{"formula": "Sc2Mn4SiGeC2", "sg": "No. 38", "xc": "v2-sregTM", "mean density of states in a window of roughly ±0.2 eV centred on EF [states/eV per atom]": 0.490, "degree of spin polarisation around EF [%]": 0.79, "max. atomic spin moment ms [μ_B]": 1.634}
{"formula": "Ti3Se4", "sg": "No. 12", "case": "P = 2 GPa", "xc": "TM", "mean density of states in a window of roughly ±0.2 eV centred on EF [states/eV per atom]": 0.714, "degree of spin polarisation around EF [%]": 13.07}
{"formula": "Ru4Al5Ge", "sg": "No. 65", "xc": "GGA-PBEsol", "mean density of states in a window of roughly ±0.2 eV centred on EF [states/eV per atom]": 0.220}
{"formula": "LiY2Cu2", "sg": "No. 127", "case": "P = 2 GPa", "xc": "r²SCAN", "remark": "doubtful", "mean density of states in a window of roughly ±0.2 eV centred on EF [states/eV per atom]": 0.786}
{"formula": "NbMo2Pt2Al4", "sg": "No. 21", "case": "P = 4 GPa", "xc": "optB86b-vdW", "mean density of states in a window of roughly ±0.2 eV centred on EF [states/eV per atom]": 0.780}
{"formula": "ZnGaSnBi3", "sg": "No. 44", "case": "+6.75% [001]/[100] shear strain", "xc": "HSEsol", "mean density of states in a window of roughly ±0.2 eV centred on EF [states/eV per atom]": 0.091}
{"formula": "rhombohedral perovskite LaCuO3", "case": "+0.5% biaxial strain parallel to (0001)", "xc": "v2-sregTM", "mean density of states in a window of roughly ±0.2 eV centred on EF [states/eV per atom]": 0.266}
{"formula": "CrCu3", "sg": "No. 59", "case": "+1% biaxial strain parallel to (001)", "xc": "GGA-PBEsol", "mean density of states in a window of roughly ±0.2 eV centred on EF [states/eV per atom]": 0.559, "max. atomic spin moment ms [μ_B]": 2.920, "elastic strain energy [meV atom⁻¹]": 1.570, "average of the two in-plane principal stresses (tension taken as positive) [GPa]": 2.305}